DFT results

tetragonal ordered Ta₀.₅Nb₀.₅C in P4/mmm, fixed TaNbN₂ cell by GGA-PBE => mean NN distance 2.206 Å, C-site bond length averaged over the 6 nearest neighbours 2.210 Å
CrPSe₄, 2D sheet by GGA-PBE => maximum spin magnetic moment on a single atom 2.704 μ_B
HfZrTiN3 in P3m1, +2.25% biaxial strain in the (0001) plane by GGA-PBEsol => average volume per atom 11.1 Å³ per atom
calcite-type NiCO₃, (0001) plane strained biaxially by +0.5% by WC => computed band-gap energy 1.52 eV
orthorhombic Ni₃Cu₃Sn₂ in Pmm2 by GGA-PBEsol => electronic density of states near the Fermi level (within about 0.2 eV) 0.549 states/eV per atom
CsYMn2O6 in P-6m2, on the lattice of RbYMn2O6 by GGA-PBE => electronic density of states near the Fermi level (within about 0.2 eV) 0.185 states/eV per atom, spin polarisation in the vicinity of the Fermi level 21.46 %, maximum spin magnetic moment on a single atom 2.608 μ_B
orthorhombic ordered WGe₀.₅Si₁.₅ in Amm2, (001) plane strained biaxially by +1.6% by GGA-PBEsol => computed band-gap energy 0.00 eV
TaTi3Si4 in Pmmm, +1% uniaxial strain along [001] by GGA-PBEsol => average volume per atom 14.5 Å³ per atom
YGaAlN3 in Cm, +1.5% uniaxial strain along [100] by MACE-MPA-0 (machine-learned potential) => average volume per atom 13.1 Å³ per atom
orthorhombic V₂HfMoS₈ in Cmmm by SCAN => electronic density of states near the Fermi level (within about 0.4 eV) 0.434 states/eV per atom, spin polarisation in the vicinity of the Fermi level 65.69 %, maximum spin magnetic moment on a single atom 1.500 μ_B
tetragonal PdNiGeSi in P4mm by r²SCAN (remark: doubtful: it includes the strain energy of another functional's geometry) => formation enthalpy -0.27 eV atom⁻¹
BaPbZr2O6 in Pmm2, -3.6% uniaxial strain along [100] by PET-OMat-S (machine-learned potential) => average volume per atom 15.0 Å³ per atom